First-principles data

A Ga atom (bonded to 4 O; 2.84 Å from the defect) at an O vacancy holding two H (charge 0; as two H on metals; the missing O was bonded to 2 In and 1 Ga; nearest metals Ga at 1.8 Å, In at 2.3 Å, Zn at 2.8 Å, In at 2.9 Å and Zn at 3.5 Å) in a-InGaZnO4 (cooling rate 270 K/ps) was studied in LAK on r²SCAN geometries (remark: such values missed their lab check; a learned potential made the glass; includes a lasting rearrangement of the glass), where its quadrupole coupling C_Q of ⁷¹Ga equals 17.2 MHz.